Task: estimate the r²SCAN+rVV10 result for Cs3Ce2YS6 (C2/m).
Answer: hole eff. mass (b direction) 40 m_0 and mh* (∥ a) 40 m_0

Task: estimate the r²SCAN+rVV10 result for K2Li2TeSe (P4mm).
Answer: hole effective mass in the ab plane 0.75 m_0